crystal; symmetry; case; theory; remark; result
4H-SiC; -; complex formed by B replacing Si and N replacing C, 4H host, complex of charge 0 spanning the Si site (4 C atoms 1.89–1.90 Å away) and the C site (4 Si atoms 1.88–1.90 Å away); DFT (r2SCAN); such values missed their lab check; "initial-state C 1s BE shift vs. the perfect crystal (avg. of 3 atoms, 2.2 Å from defect center) 0.07 eV; initial-state C 1s BE shift vs. the perfect crystal (avg. of 4 atoms, 3.2 Å from defect center) 0.08 eV; initial-state C 1s BE shift vs. the perfect crystal (avg. of 3 atoms, 4.0 Å from defect center) -0.02 eV"
C; Fd-3m; Si on C's site next to interstitial H, charge +1; DFT (r2SCAN); such values missed their lab check; "carbon 1s initial-state chemical shift in binding energy, referenced to the perfect lattice, for the atom with the 2nd highest value among 3 distinct kinds lying 2.1 Å from the centre of the defect 1.07 eV; initial-state C 1s BE shift vs. pristine bulk (one atom at 2.1 Å from the defect center, highest-valued of 3 distinct environments there) 1.32 eV; C 1s binding energy shift relative to defect-free bulk in the initial-state approximation (single atom 2.4 Å from the defect centre) 1.03 eV; C 1s binding energy shift relative to defect-free bulk in the initial-state approximation (single atom 2.7 Å from the defect centre) 1.17 eV; C 1s binding energy shift relative to defect-free bulk in the initial-state approximation (single atom 2.9 Å from the defect centre) -0.61 eV; C 1s binding energy shift relative to defect-free bulk in the initial-state approximation (single atom 3.0 Å from the defect centre) 1.08 eV"